DFT (r2SCAN) run on Li4NI (space group Pbcm) finished: calculated E_g = 2.27 eV
DFT (r2SCAN) run on DyCd3 (space group Cmcm) (remark: metallic, and in good metals electrons carry most of the heat) finished: ratio of bulk to shear moduli (K/G) = 2.44, longitudinal acoustic velocity = 3.33 km s⁻¹, transverse elastic wave velocity v_t = 1.71 km s⁻¹, Debye-averaged speed of sound = 1.92 km s⁻¹, T_Debye = 200 K, minimum lattice thermal conductivity = 0.46 W m-1 K-1
r2SCAN+SOC run on Li4(OH)3Br (space group P2_1/m) finished: energy separation of the spin-split valence bands = 0.00 meV, valence-band spin-splitting coefficient α = 0.00 eV Å, spin splitting Δ_CB = 0.00 meV, k-linear conduction-band spin-splitting coefficient = 0.00 eV Å
DFT (r2SCAN) run on GeVS2 (space group P63/mmc) finished: V_zz(Ge) = 6.21 ×10²¹ V/m², η_Q(Ge) = 0.00, absolute value of eQV_zz/h at the germanium nucleus = 29.4 MHz, highest nuclear quadrupole resonance frequency of germanium = 4.90 MHz, V_zz(V) = -3.44 ×10²¹ V/m², η_Q(V) = 0.00